{"formula": "SrIn2O4", "sg": "Pnma", "case": "(001) surface", "xc": "the study of adsorption in HSE06 (starting from r2SCAN+rVV10's structures)", "adsorption energy of CO by HSE06 [eV]": -0.26}
{"formula": "Ni2Pt", "sg": "I41/amd, No. 141", "xc": "r2SCAN meta-GGA", "largest atomic moment [μB]": 0.96, "magnetisation [T]": 0.66, "size of the spin polarisation at Fermi level [%]": 80, "lead of parallel spins over the best other order [meV per magnetic atom]": 40}
{"formula": "distrontium cerate", "sg": "Pbam, No. 55", "xc": "r2SCAN meta-GGA", "volume [Å³ per atom]": 16}
{"formula": "La2MoN3", "sg": "Immm", "xc": "r2SCAN meta-GGA", "density [g/cm³]": 7.26, "energy above competing phases [meV/atom]": 37, "cohesive energy [eV/atom]": 5.91, "states at Fermi level [per eV per atom]": 0.45}
{"formula": "NaPaO3", "sg": "Pm-3m", "xc": "r2SCAN meta-GGA", "bulk modulus [GPa]": 144}
{"formula": "Ba2ZrO3", "sg": "Immm, No. 71", "xc": "r2SCAN meta-GGA", "shear modulus [GPa]": 44, "Young's modulus [GPa]": 113}
{"formula": "TiNi7", "sg": "P-6m2, No. 187", "xc": "r2SCAN meta-GGA", "volume [Å³ per atom]": 11}
{"formula": "HfRuP", "sg": "P-62m, No. 189", "xc": "r2SCAN meta-GGA", "formation energy [eV per atom]": -1.1}
{"formula": "BaLa2Te3", "sg": "P-3m1", "case": "(10-12) surface", "xc": "r2SCAN+rVV10", "work function [eV]": 2.5}
{"formula": "rock-salt dysprosium phosphide", "xc": "r2SCAN meta-GGA", "bulk modulus [GPa]": 92}
{"formula": "La(CN2)F", "sg": "Cmcm", "xc": "RPA on RPBE's orbitals, for r2SCAN's lowest face", "surface energy by the RPA [J/m²]": 0.86}
{"formula": "1T-titanium(IV) sulfide", "xc": "r2SCAN+D4", "theoretical least direct gap [eV]": 0.63}
{"formula": "Hf3SnO8", "sg": "P2", "xc": "HSEsol", "magnetic moment [μB per atom]": 0.0}
{"formula": "MgP2", "sg": "Pna21", "case": "Si on P's site", "xc": "the study of a defect (r2SCAN, against HSE06's band edges)", "defect's formation energy in mid-gap, under the growth that favours it [eV]": 1.90}
{"formula": "Zn3InGaO6", "sg": "R3m, No. 160", "case": "(01-12)-oriented surface", "xc": "r2SCAN meta-GGA", "remark": "may be polar", "surface energy [J/m²]": 1.5}
{"formula": "KP3O8", "sg": "P-3, No. 147", "xc": "r2SCAN meta-GGA", "volume [Å³ per atom]": 12}
{"formula": "TbIrPb", "sg": "P-62m, No. 189", "xc": "r2SCAN meta-GGA", "density [g/cm³]": 14.04, "states at Fermi level [per eV per atom]": 0.51}
{"formula": "Y2Te5", "sg": "P4/nmm, No. 129", "xc": "r2SCAN meta-GGA", "density [g/cm³]": 6.25, "energy above competing phases [meV/atom]": 26, "cohesive energy [eV/atom]": 3.99, "states at Fermi level [per eV per atom]": 0.16}
{"formula": "Ag6SbF12", "sg": "R-3, No. 148", "xc": "r2SCAN+rVV10", "formation energy [eV per atom]": -1.6}
{"formula": "Ta5NbC6", "sg": "C2/m, No. 12", "xc": "r2SCAN meta-GGA", "shear modulus [GPa]": 229, "Young's modulus [GPa]": 560}
{"formula": "chalcopyrite-type ZGP", "case": "Tl-for-Zn substitution", "xc": "the study of a defect (r2SCAN, against HSE06's band edges)", "defect's formation energy in mid-gap, under the growth that favours it [eV]": 0.91}
{"formula": "YBi3O6", "sg": "P1, No. 1", "case": "spin polarisation off", "xc": "r2SCAN meta-GGA", "volume [Å³ per atom]": 17}
{"formula": "Mn3B2", "sg": "P4/mbm, No. 127", "xc": "r2SCAN meta-GGA", "formation energy [eV per atom]": -0.3}
{"formula": "V2Ru3Be", "sg": "P-3m1, No. 164", "case": "(20-21)-oriented surface", "xc": "r2SCAN meta-GGA", "surface energy [J/m²]": 3.3}